First-principles data

With r²SCAN, we obtain for NbIr3In2 in P4/mmm a nearest-neighbour bond length d(Nb–Ir) of 2.77 angstrom and a nearest-neighbour bond length d(Ir–In) of 2.79 angstrom.
With r2SCAN+rVV10, we obtain for Pb2STe in R-3m a nearest-neighbour bond length d(Pb–S) of 3.00 angstrom and a nearest-neighbour bond length d(Pb–Te) of 3.22 angstrom.
Calculations on Se4SrTb2 in Pnma with r2SCAN+rVV10 yield a nearest-neighbour bond length d(Tb–Se) of 2.80 angstrom and a nearest-neighbour bond length d(Sr–Se) of 3.20 angstrom.
Calculations on Cu5YZn7 in Imm2 with r²SCAN yield a dNN(Cu–Cu) of 2.44 angstrom, a nearest-neighbour bond length d(Cu–Zn) of 2.48 angstrom, a dNN(Zn–Zn) of 2.59 angstrom and a nearest-neighbour bond length d(Y–Zn) of 2.97 angstrom.